tetragonal KBaI3 (P4/mbm) by PET-MAD-S 1.6 (machine-learned potential) -> C11 15.57 GPa, C12 15.33 GPa, C13 4.80 GPa, C33 38.84 GPa, C44 2.69 GPa
tetragonal YGaP2 (P-4m2) by PET-OMAD-S+D3(BJ) (machine-learned potential) -> C11 109.9 GPa, C12 28.63 GPa, C13 62.05 GPa, C33 116.3 GPa, C44 -33.56 GPa
RbAgCl2 (P-3m1) by SevenNet-l3i5 (machine-learned potential) -> C11 34.05 GPa, C12 22.34 GPa, C13 19.85 GPa, C33 47.54 GPa, C44 -1.62 GPa
hexagonal HfSiN2 (P-6m2) by PET-OMat-S (machine-learned potential) -> C11 162.4 GPa, C12 213.3 GPa, C13 97.17 GPa, C33 497.6 GPa, C44 -723.2 GPa
cubic PdFe (Pm-3m) by PET-OMat-S (machine-learned potential) (remark: not the ground state) -> C11 80.65 GPa, C12 191.7 GPa, C44 77.24 GPa
MnPtAgGe (F-43m) by PET-OMat-S (machine-learned potential) -> C11 104.0 GPa, C12 110.9 GPa, C44 44.14 GPa
tetragonal ordered TiMo0.5W1.5Al5 (P4mm) by PET-MAD-S 1.6 (machine-learned potential) -> C11 143.4 GPa, C12 175.9 GPa, C13 80.83 GPa, C33 253.5 GPa, C44 85.75 GPa
cubic Mg2AgCd (Fm-3m) by SevenNet-0 (machine-learned potential) -> C11 48.71 GPa, C12 49.74 GPa, C44 17.26 GPa
Y2GaP3 (P-6m2) by PET-OMAD-S (machine-learned potential) -> C11 128.0 GPa, C12 50.08 GPa, C13 51.33 GPa, C33 153.8 GPa, C44 -991.5 GPa
cubic Ag (Im-3m) by EAM (force field) -> C11 94.32 GPa, C12 102.1 GPa, C44 55.36 GPa
V2Ni (Fm-3m) by PET-OMat-S (machine-learned potential) -> C11 150.3 GPa, C12 135.6 GPa, C44 -5.30 GPa
cubic ThCo2 (Fd-3m) by SevenNet-0 (machine-learned potential) -> C11 121.6 GPa, C12 126.1 GPa, C44 12.98 GPa
cubic TaSTe (F-43m) by PET-MAD-S 1.6 (machine-learned potential) (remark: doubtful: the cell is unstable against strain in DFT) -> C11 53.85 GPa, C12 38.93 GPa, C44 -1.86 GPa
HgSn2 (Fm-3m) by r²SCAN -> C11 57.38 GPa, C12 48.67 GPa, C44 -12.84 GPa
tetragonal HfO2 (I4/m) by PET-OMat-S (machine-learned potential) -> C11 38.54 GPa, C12 -24.40 GPa, C13 -65.58 GPa, C33 108.5 GPa, C44 35.12 GPa
cubic Li2O (Pn-3m) by rigid-ion Morse (force field) (remark: doubtful: the cell is unstable against strain in DFT) -> C11 61.52 GPa, C12 68.36 GPa, C44 17.63 GPa